| crystal | case | method | avg. Bader charge (bonded Hf neighbors, pre-kick) [e] | avg. Bader charge (bonded O neighbors, pre-kick) [e] | avg. Bader charge (bonded S neighbors, pre-kick) [e] |
|---|---|---|---|---|---|
| monoclinic HfO2(-111), initially bare, with O replaced by S at 5.3 per nm² | recoil ejection of HfS from the surface, Hf at z_top − 1.44 Å (z_top = highest atom), HfS kicked as one unit along the outward normal with its shared ligands, bonded to the surface via 3 Hf-O, 2 Hf-S and 1 S-Hf, A = 1.31 nm², T = 0 K | DFT-r2SCAN | 2.52 | -1.31 | -1.12 |